compound & symmetry & case & method & remark & formation energy [eV] \\
\hline
orthorhombic calcium aluminum silicide (Ca$_4$Al$_3$Si) & Pmm2 & neutral Al self-interstitial, 32-atom supercell, elemental reference states & LDA & doubtful: it includes the strain energy of another functional's geometry & 0.22 \\
rhombohedral MgY$_2$GeO$_6$ & R$\bar{3}$ & neutral antisite Ge on the Mg sublattice, 40-atom supercell, elemental reference states & HSE06 & doubtful: it includes the strain energy of another functional's geometry & 5.69 \\
tetragonal ordered YSc$_{1.5}$In$_{1.5}$N$_4$ & P$\bar{4}$m2 & neutral antisite Y on the In sublattice (site 1 of 3), 32-atom supercell, elemental reference states & HSE06 & - & -4.31 \\
tetragonal intermetallic LaSc$_3$Zn$_4$ & P4/mmm & neutral Sc vacancy (site 2 of 3), 32-atom supercell, elemental reference states & PBEsol & - & 1.70 \\
rhombohedral scandium titanium nitride (Sc$_5$Ti$_3$N$_8$) & R$\bar{3}$m & neutral antisite Ti on the Sc sublattice (site 3 of 3), 32-atom supercell, elemental reference states & LDA & doubtful: it includes the strain energy of another functional's geometry & 0.81 \\
monoclinic antimony telluride iodide & C2/m & neutral Sb self-interstitial, 36-atom supercell, elemental reference states & vdW-DF3-opt1 & doubtful: it includes the strain energy of another functional's geometry & 1.69 \\
Ta3NbV2C6 & P3m1 & neutral C vacancy (site 6 of 6), 48-atom cell, from the pure elements & r²SCAN+D3(BJ) & - & 0.18 \\
Mg3CdZn3O7 & Cm & neutral Zn vacancy (site 3 of 3), 28-atom cell, from the pure elements & r²SCAN+rVV10 & - & 6.48 \\
triclinic In$_2$Al$_4$AsSb$_5$ & P1 & neutral Al vacancy (site 4 of 4), 24-atom supercell, elemental reference states & SCAN & doubtful: it includes the strain energy of another functional's geometry & 2.54 \\
monoclinic In$_6$AlP$_4$As$_3$ & Cm & neutral antisite Al on the As sublattice (site 1 of 3), 42-atom supercell, elemental reference states & r2SCAN & - & 2.67 \\
Ca2LaCu & P4mm & neutral Cu-on-La antisite, 32-atom cell, from the pure elements & r2SCAN & - & 1.07 \\
monoclinic scandium indium hafnium nitride (ScIn$_2$Hf$_4$N$_7$) & C2/m & neutral Hf vacancy (site 1 of 2), 28-atom supercell, elemental reference states & HSE06 & doubtful: it includes the strain energy of another functional's geometry & 1.89 \\
hexagonal ordered CaZnSi$_{0.5}$Ge$_{0.5}$ & P$\bar{6}$m2 & neutral Ca vacancy, 24-atom supercell, elemental reference states & rMS-RPBEl & doubtful: it includes the strain energy of another functional's geometry & 3.21 \\
cubic intermetallic Y$_2$RuNi & Fm$\bar{3}$m & neutral Ru vacancy, 32-atom supercell, elemental reference states & PBEsol & - & 0.68 \\
tetragonal intermetallic TaMo & P4/nmm & neutral O interstitial, supercell size: 32 atoms, chemical potential limit: Ta-rich & r2SCAN & - & -1.90 \\
trigonal tantalum tungsten vanadium sulfide (TaWV$_2$S$_8$) & P3m1 & neutral S vacancy (site 4 of 8), 36-atom supercell, elemental reference states & PET-OMat-S (machine-learned potential) & doubtful: it includes the strain energy of another functional's geometry & 3.19 \\
monoclinic titanium platinum nickel silicide (Ti$_6$PtNiSi$_8$) & Pm & neutral antisite Ni on the Si sublattice (site 7 of 8), 32-atom supercell, elemental reference states & r2SCAN & - & -0.13 \\
ScGeSe & P4/nmm & neutral Se vacancy, 24-atom cell, from the pure elements & HSE06 & doubtful: it includes the strain energy of another functional's geometry & 2.21 \\
rhombohedral cadmium tin chloride (CdSnCl$_6$) & R$\bar{3}$ & neutral Sn self-interstitial, 32-atom supercell, elemental reference states & SCAN+rVV10 & doubtful: it includes the strain energy of another functional's geometry & 0.24 \\
monoclinic Cs$_4$HCl$_2$Br & P2/m & neutral Cl vacancy (site 2 of 2), 32-atom supercell, elemental reference states & PET-OMat-S (machine-learned potential) & - & 4.18 \\
rhombohedral sodium silver lead chloride (Na$_2$AgPbCl$_6$) & R3 & neutral antisite Ag on the Na sublattice (site 2 of 2), 30-atom supercell, elemental reference states & BEEF-vdW & doubtful: it includes the strain energy of another functional's geometry & 2.73 \\
monoclinic Sc$_4$SiTe$_3$ & P2/c & neutral Si vacancy, 32-atom supercell, elemental reference states & PET-OMAD-S (machine-learned potential) & - & 3.04 \\
tetragonal intermetallic Ni$_2$CuSn & P4/mmm & neutral antisite Cu on the Sn sublattice, 32-atom supercell, elemental reference states & PET-OMat-S (machine-learned potential) & - & 0.57 \\
MgAl4O7 & C2/c & neutral Mg vacancy, 48-atom cell, from the pure elements & HSE06 & - & 10.55 \\
TaW2SnS8 & P3m1 & neutral W vacancy (site 1 of 2), 36-atom cell, from the pure elements & rVV10 & - & 4.35 \\
cubic intermetallic MgLaCuZn & F$\bar{4}$3m & neutral antisite Zn on the Mg sublattice, 32-atom supercell, elemental reference states & HSE06 & doubtful: it includes the strain energy of another functional's geometry & 0.18 \\
tetragonal intermetallic La$_2$ScPt$_4$Ga$_3$ & P$\bar{4}$m2 & neutral antisite Sc on the Pt sublattice (site 2 of 3), 30-atom supercell, elemental reference states & BEEF-vdW & doubtful: it includes the strain energy of another functional's geometry & 0.90 \\
orthorhombic ordered Sc$_{0.25}$In$_{0.25}$Al$_{0.5}$N & Pmm2 & neutral N vacancy (site 1 of 4), 32-atom supercell, elemental reference states & PET-OMAD-S (machine-learned potential) & - & 2.60 \\
monoclinic barium uranium copper sulfide (Ba$_2$UCu$_2$S$_5$) & C2/m & neutral S vacancy (site 3 of 3), 30-atom supercell, elemental reference states & PBEsol & - & 4.29 \\
UAsSb & P4/nmm & neutral Sb vacancy, 24-atom cell, from the pure elements & r2SCAN & doubtful: it includes the strain energy of another functional's geometry & -0.01 \\
monoclinic ordered Cd$_{0.8}$Hg$_{0.2}$S$_{0.6}$Te$_{0.4}$ & Cm & neutral antisite Hg on the Te sublattice (next to 2 Cd and 2 Hg), 30-atom supercell, elemental reference states & LDA & doubtful: it includes the strain energy of another functional's geometry & 1.90 \\
tetragonal intermetallic Pt$_4$Pd$_3$Al & I4/mmm & neutral Pd vacancy (next to 4 Al and 8 Pt), 32-atom supercell, elemental reference states & r2SCAN & - & 0.95 \\